Computed values

[PBEsol] tetragonal RuIr(110) slab [P4/mmm], t_film = 7.6 Å: density of states within about 0.2 eV of the Fermi level = 1.155 states/eV per atom
[LDA] hexagonal ScH2Cl [P6/mmm]: density of states within about 0.2 eV of the Fermi level = 0.101 states/eV per atom
[r2SCAN+D4] B2 MgAu [Pm-3m], (110) surface, 18.7 Å film: density of states within about 0.2 eV of the Fermi level = 0.310 states/eV per atom
[PBE] RuNiSi2 [P4/mmm]: density of states within about 0.2 eV of the Fermi level = 0.341 states/eV per atom, mean Fermi velocity = 4.767 10⁵ m/s
[PBEsol] cubic HfW [Pm-3m]: density of states within about 0.2 eV of the Fermi level = 1.532 states/eV per atom, mean Fermi velocity = 5.117 10⁵ m/s
[PBEsol] ZrTiSi2, (100) film, ~7 Å thick, indexed on the ordered crystal's axes (remark: doubtful: the average over energy may be far from the value at the Fermi level itself, and can even change the other way): density of states within about 0.2 eV of the Fermi level = 0.594 states/eV per atom
[vdW-DF-cx] monoclinic Hf2TiN3(100) slab [C2/m], t_film = 6.6 Å (remark: doubtful): density of states within about 0.2 eV of the Fermi level = 0.363 states/eV per atom
[PBE] 1T-PtTe2(11-20) slab, t_film = 6.1 Å: density of states within about 0.2 eV of the Fermi level = 0.442 states/eV per atom
[r2SCAN] tetragonal HfVSi(100) slab [P4/nmm], t_film = 5.4 Å: density of states within about 0.2 eV of the Fermi level = 0.879 states/eV per atom
[RPBE] monoclinic PdTeSe(010) slab [C2/m], t_film = 4.0 Å: density of states within about 0.2 eV of the Fermi level = 0.618 states/eV per atom
[PBE] delta-Ni2Si(010) slab, t_film = 5.6 Å: density of states within about 0.2 eV of the Fermi level = 0.615 states/eV per atom
[PBEsol] rutile-type RhO2(110) slab, t_film = 6.3 Å: density of states within about 0.2 eV of the Fermi level = 0.794 states/eV per atom
[r2SCAN+SOC] orthorhombic HfTaNbC3 [Imm2]: density of states within about 0.2 eV of the Fermi level = 0.280 states/eV per atom
[PBEsol] orthorhombic SrCu2O3(100) slab [Cmmm], t_film = 5.9 Å: density of states within about 0.2 eV of the Fermi level = 0.644 states/eV per atom
[PBEsol+SOC] bcc Mo(111) slab, t_film = 7.3 Å: density of states within about 0.2 eV of the Fermi level = 1.000 states/eV per atom
[PBE] tetragonal FeNi2(001) slab [I4/mmm], t_film = 10.6 Å: density of states within about 0.2 eV of the Fermi level = 0.910 states/eV per atom, spin polarisation near the Fermi level = -61.61 %, largest spin moment on one atom = 2.656 μB
[PBEsol] rhombohedral CoCu3(11-20) slab [R-3m], t_film = 5.0 Å: density of states within about 0.2 eV of the Fermi level = 0.721 states/eV per atom, spin polarisation near the Fermi level = -41.92 %, largest spin moment on one atom = 1.789 μB
[PBEsol] Al3Ag, (111) film, t ≈ 9 Å, outermost Ag atoms replaced with Ga (remark: doubtful): density of states within about 0.2 eV of the Fermi level = 0.491 states/eV per atom
[PBEsol] HfCuGe [I4/mmm], (001) surface, 13.3 Å film: density of states within about 0.2 eV of the Fermi level = 0.441 states/eV per atom
[PBE] anti-NiAs-type NbN(11-20) slab, t_film = 5.9 Å: density of states within about 0.2 eV of the Fermi level = 0.709 states/eV per atom
[PBEsol] Zr, (111) film, t ≈ 10 Å, outermost Zr atoms replaced with Ti: density of states within about 0.2 eV of the Fermi level = 1.606 states/eV per atom, spin polarisation near the Fermi level = 21.18 %, largest spin moment on one atom = 0.560 μB
[PBE] Nb2CN [R-3m]: density of states within about 0.2 eV of the Fermi level = 0.311 states/eV per atom, mean Fermi velocity = 7.211 10⁵ m/s
[RPBE] rutile VO2 [P42/mnm], (001) surface, 7.1 Å film: density of states within about 0.2 eV of the Fermi level = 0.440 states/eV per atom, spin polarisation near the Fermi level = 98.10 %, largest spin moment on one atom = 1.099 μB
[PBEsol] monoclinic Pd2Ni3(100) slab [C2/m], t_film = 3.7 Å: density of states within about 0.2 eV of the Fermi level = 1.766 states/eV per atom, spin polarisation near the Fermi level = -75.29 %, largest spin moment on one atom = 0.863 μB
[PBE+D3(BJ)] trigonal Mg2Sb3(11-20) slab [P-3m1], t_film = 7.2 Å: density of states within about 0.2 eV of the Fermi level = 0.442 states/eV per atom
[PBE] rock-salt ZrN: density of states within about 0.2 eV of the Fermi level = 0.339 states/eV per atom, mean Fermi velocity = 10.06 10⁵ m/s
[PBE] EuGe2-type BaSi2(11-20) slab, t_film = 10.2 Å: density of states within about 0.2 eV of the Fermi level = 0.311 states/eV per atom
[PBE] orthorhombic VCo2NiSi2(100) slab [Pmn21], t_film = 3.6 Å: density of states within about 0.2 eV of the Fermi level = 0.867 states/eV per atom
[PBEsol] tetragonal Mn2Sb(100) slab [P4/nmm], t_film = 9.7 Å (remark: not the ground state): density of states within about 0.2 eV of the Fermi level = 0.970 states/eV per atom, spin polarisation near the Fermi level = -22.88 %, largest spin moment on one atom = 3.509 μB
[optB88-vdW] AlAs, (001) film, t ≈ 8 Å, outermost Al atoms replaced with In: density of states within about 0.2 eV of the Fermi level = 0.432 states/eV per atom
[PBEsol] trigonal VSiC2(11-20) slab [P3m1], t_film = 6.2 Å: density of states within about 0.2 eV of the Fermi level = 0.455 states/eV per atom
[r2SCAN+D3(BJ)] tetragonal SnCuO2 [P4mm], sheet, number of layers: 1 (remark: doubtful): density of states within about 0.2 eV of the Fermi level = 0.213 states/eV per atom